Within DFT (LDA), the rutile phase of TiO2 (pseudomorphic (110) layer, equibiaxial strain -3%, crystal symmetry C2/m) (remark: not checked against measurements; functionals give different space groups) is found to have a strain energy referenced to the fully relaxed, stress-free cell of 113.5 meV per formula unit and a ½(σ_11 + σ_22) in the film plane (positive when tensile) of -19.9 GPa.